* Pb5HgS3Te3 [P3m1]: r2SCAN+rVV10 mean electron mass 0.34 electron masses
* CaOsCoC2 [I-4m2]: HISS volume 13 Å³ per atom